First-principles data

| formula | symmetry | case | observed | functional | remark | result |
|---|---|---|---|---|---|---|
| TiS3 | P2_1/m | - | band gap 1.3 eV | GW (G0W0@PBE) | doubtful: the step to a band edge, which was taken from another method's bands, may not hold here | theoretical band-gap energy 0.93 eV |
| Na2PdCrF7 | Imma | - | - | r²SCAN | - | net magnetization 0.22 Bohr magnetons per atom |
| TiSiO4 | I-4 | - | - | rigid-ion Morse (force field) | - | shear modulus (VRH average) 34.39 GPa; Hill-averaged Young's modulus 93.32 GPa; νH 0.357; isotropic aggregate VP 8.935 km/s; aggregate shear-wave velocity VS 4.215 km/s; Debye temperature derived from elastic moduli 520.2 K |
| CuPt-type InGaAs2 | - | biaxial ε∥ = +2%, (0001) plane | - | MACE-MPA-0 (machine-learned potential) | - | atomic volume 27.6 Å³/atom |
| Ti3AlN | Pm-3m | +3% uniaxial strain along [110] | - | LDA | without LO-TO splitting | maximum zone-center phonon frequency (no LO-TO splitting) 705 cm-1 |
| CuBiCl4 | C2/m | - | - | PBE+D3(BJ) | - | E_form -0.78 eV/atom |
| Ge3Si3N8 | P-6 | biaxial ε∥ = -1.2%, (0001) plane | - | GGA-PBEsol | - | lattice parameter a 7.741 angstrom; length of lattice vector c 3.011 angstrom; density 4.401 g/cc; average distance from each atom to its closest neighbor 1.756 angstrom; shortest Si–neighbor distance in the first coordination shell 1.722 angstrom; maximum first-shell bond length around silicon 1.751 angstrom |
| GeC | R3m | - | - | AM05 | doubtful: it includes the strain energy of another functional's geometry | E_form 0.39 eV/atom |